Computed values

ordered BeSe0.5S0.5 (space group P-4m2) | DD-RSH-CAM with spin-orbit coupling | calculated DD-RSH-CAM direct–fundamental gap difference E_g,dir − E_g: 0.19 eV